First-principles data

At the DFT-PBEsol level, MoSi [Cmmm] (in the TiSi lattice) shows a nearest-neighbor distance averaged over all atoms of 2.623 Å and an average Mo-site bond length (12 nearest neighbors) of 2.721 Å.
According to rev-vdW-DF2, hexagonal GeSb4Te7 [P-3m1] ((0001) plane strained biaxially by +2%, remaining dimensions unchanged) has a nearest-neighbor distance averaged over all atoms of 3.062 Å, a minimum distance from Sb to its nearest neighbors of 3.050 Å and a d_max from Sb to its first coordination shell of 3.227 Å.
According to DFT-PBE, Sr2Ti2Sb2OF2 [I4/mmm] (+1.5% biaxial strain in the (001) plane, other dimensions held) has a nearest-neighbor distance averaged over all atoms of 2.461 Å, a minimum distance from F to its nearest neighbors of 2.520 Å and a d_max from F to its first coordination shell of 2.520 Å.
At the DFT-PBEsol level, a nanosheet of VO2 shows a nearest-neighbor distance averaged over all atoms of 1.930 Å, a thickness t measured between outermost atomic centres of 2.254 Å, an a-axis length of 2.713 Å and an average V-site bond length (6 nearest neighbors) of 1.930 Å.
At the DFT-PBE level, TaTiSr2O6 [P4/mmm] ([100] axis strained by +3%, remaining dimensions unchanged) shows a nearest-neighbor distance averaged over all atoms of 2.160 Å, a minimum distance from Sr to its nearest neighbors of 2.726 Å and a d_max from Sr to its first coordination shell of 2.997 Å.
At the DFT-r2SCAN level, a sheet of Pt4Tl2Bi3Br3 (on the lattice of Pt4Tl2Bi3I3) shows a nearest-neighbor distance averaged over all atoms of 2.724 Å, a thickness t measured between outermost atomic centres of 3.437 Å and an average Br-site bond length (3 nearest neighbors) of 2.728 Å.
At the DFT-PBEsol level, AlInScN3 [Cm] ((001) plane strained biaxially by -3.6%, remaining dimensions unchanged) shows a nearest-neighbor distance averaged over all atoms of 1.951 Å, a minimum distance from N to its nearest neighbors of 1.850 Å and a d_max from N to its first coordination shell of 2.128 Å.
At the DFT-PBE level, BiCsF6 [R-3] (shear strain of +3.6% between the [1-100] and [0001] directions) shows a nearest-neighbor distance averaged over all atoms of 2.182 Å, a minimum distance from Cs to its nearest neighbors of 3.176 Å and a d_max from Cs to its first coordination shell of 3.458 Å.
According to DFT-PBE, MnCuZnAl [P4mm] (+1.12% shear strain between [100] and [001]) has a nearest-neighbor distance averaged over all atoms of 2.592 Å, a minimum distance from Mn to its nearest neighbors of 2.573 Å and a d_max from Mn to its first coordination shell of 2.763 Å.
At the DFT-PBEsol level, WTiO5 [Pmc21] (shear strain of +0.75% between the [001] and [010] directions) shows a nearest-neighbor distance averaged over all atoms of 1.791 Å, a minimum distance from W to its nearest neighbors of 1.721 Å and a d_max from W to its first coordination shell of 1.881 Å.
At the DFT-r2SCAN level, Pb3HfZr2O9 [Cmmm] (on the lattice of Pb3HfTi2O9) shows a nearest-neighbor distance averaged over all atoms of 2.138 Å and an average Zr-site bond length (6 nearest neighbors) of 2.011 Å.
According to DFT-PBEsol, L12 Pt3Zn [Pm-3m] (on the lattice of Pt3Ag) has a nearest-neighbor distance averaged over all atoms of 2.784 Å and an average Zn-site bond length (12 nearest neighbors) of 2.784 Å.
At the DFT-PBE level, a nanosheet of GaAl2In3Se6 (+2.25% uniaxial strain along the shortest lattice vector, other dimensions fixed) shows a nearest-neighbor distance averaged over all atoms of 2.580 Å, a thickness t measured between outermost atomic centres of 5.103 Å, a minimum distance from Se to its nearest neighbors of 2.503 Å and a d_max from Se to its first coordination shell of 2.672 Å.
At the DFT-r2SCAN level, Pb5Se3Te2 [C2/m] (-2.4% biaxial strain in the (0001) plane, other dimensions held) shows a nearest-neighbor distance averaged over all atoms of 3.095 Å, a minimum distance from Te to its nearest neighbors of 3.190 Å and a d_max from Te to its first coordination shell of 3.194 Å.
According to DFT (LDA), Cu2NiCo [P4mm] ((001) plane strained biaxially by -3.6%, remaining dimensions unchanged) has a nearest-neighbor distance averaged over all atoms of 2.354 Å, a minimum distance from Cu to its nearest neighbors of 2.359 Å and a d_max from Cu to its first coordination shell of 2.450 Å.
At the DFT-PBEsol level, RuPd2Ni3Si3 [Amm2] (+3% biaxial strain in the (001) plane, other dimensions held) shows a nearest-neighbor distance averaged over all atoms of 2.355 Å, a minimum distance from Si to its nearest neighbors of 2.284 Å and a d_max from Si to its first coordination shell of 2.650 Å.
According to DFT-PBE, AlScSi2O7 [C2] ((100) plane strained biaxially by +1.5%, remaining dimensions unchanged) has a nearest-neighbor distance averaged over all atoms of 1.717 Å, a minimum distance from Al to its nearest neighbors of 1.942 Å and a d_max from Al to its first coordination shell of 2.034 Å.
According to DFT-PBE, AlGaP2 [Pmn21] (in the GaAlAs2 lattice) has a nearest-neighbor distance averaged over all atoms of 2.481 Å and an average P-site bond length (4 nearest neighbors) of 2.486 Å.
At the DFT-PBEsol level, SnC [P63mc] (shear strain of +3% between the [1-100] and [11-20] directions) shows a nearest-neighbor distance averaged over all atoms of 2.171 Å, a minimum distance from C to its nearest neighbors of 2.170 Å and a d_max from C to its first coordination shell of 2.188 Å.
According to DFT-PBEsol, NbTaK2O6 [Pm] ([001] axis strained by +4.5%, remaining dimensions unchanged) has a nearest-neighbor distance averaged over all atoms of 2.092 Å, a minimum distance from O to its nearest neighbors of 1.858 Å and a d_max from O to its first coordination shell of 2.322 Å.
At the DFT-r2SCAN level, TiMg2SiO6 [Cm] (in the Mg2SiGeO6 lattice) shows a nearest-neighbor distance averaged over all atoms of 1.765 Å and an average Ti-site bond length (4 nearest neighbors) of 1.796 Å.
According to DFT-PBE, MoNbN2 [P63/mmc] ((0001) plane strained biaxially by +3%, remaining dimensions unchanged) has a nearest-neighbor distance averaged over all atoms of 2.219 Å, a minimum distance from N to its nearest neighbors of 2.192 Å and a d_max from N to its first coordination shell of 2.301 Å.
At the DFT-PBEsol level, SiSn [Cm] (shear strain of +1.5% between the [100] and [010] directions) shows a nearest-neighbor distance averaged over all atoms of 2.503 Å, a minimum distance from Sn to its nearest neighbors of 2.531 Å and a d_max from Sn to its first coordination shell of 2.810 Å.
According to r2SCAN+D3(BJ), beta-P4S5 (shear strain of +5.4% between the [100] and [010] directions) has a nearest-neighbor distance averaged over all atoms of 2.106 Å, a minimum distance from S to its nearest neighbors of 2.099 Å and a d_max from S to its first coordination shell of 2.128 Å.